| formula | case | theory | remark | result |
|---|---|---|---|---|
| α-phase Ga2O3 (space group R-3c) with 6.25% of the Ga atoms replaced by Ta (2.6×10²¹ cm⁻³) | periodic array of neutral dopants, at the undoped r2SCAN lattice, no spin-orbit coupling | LAK on r²SCAN geometries | the same calculation in HSE06 missed its lab check; dopant states pin the Fermi level, so the carrier count is an estimate | height of the Fermi level above the valence band top 4.802 eV |
| P-substituted InGaZnO4 (R3m, 11.1% of the Ga sublattice, 1.4×10²¹ cm⁻³) | crystal with Ga and Zn in separate layers, periodic array of neutral dopants, at the undoped r2SCAN lattice, site symmetry m, no spin-orbit coupling | TASK on r²SCAN geometries | the same calculation in HSE06 missed its lab check; another form is close in energy, and other methods may prefer it | height of the Fermi level above the valence band top 4.313 eV; energy upshift ΔE of the fundamental absorption edge 1.647 eV; electron effective mass from the plasma frequency 0.636 mₑ; bare plasma energy 2.43 eV |